Calculated properties

According to WC, a nitrogen substitutional on oxygen (site 3 of 3) in Ca2NiWO6 (#14) (1 in every 24 substituted) has a total spin magnetic moment of the cell of 7.002 Bohr magnetons and a highest spin magnetic moment among all atomic sites of 1.541 Bohr magnetons.
According to HSE06+D3(BJ), a neutral Cu interstitial in CuI2O6 (P21/m) (36-atom cell) has a total spin magnetic moment of the cell of 3 Bohr magnetons.
According to r²SCAN, a bromine substitutional on oxygen (site 4 of 8) in silica (#12) (1 in every 24 substituted) has a total spin magnetic moment of the cell of 1 Bohr magnetons and a highest spin magnetic moment among all atomic sites of 0.268 Bohr magnetons.
At the BLYP level, a neutral Se vacancy (next to 2 Mg and 2 Mn) in Mg2MnSe3 (Cm) (30-atom cell) (remark: not the ground state) shows a total spin magnetic moment of the cell of 25 Bohr magnetons and a highest spin magnetic moment among all atomic sites of 4.679 Bohr magnetons.